Computed values

GaNi2Sc3(101) surface [P4/mmm, tetragonal], film 12.0 angstroms in thickness | optB86b-vdW | near-Fermi-level density of states (DOS, window half-width ≈ 0.2 eV): 0.666 states/eV per atom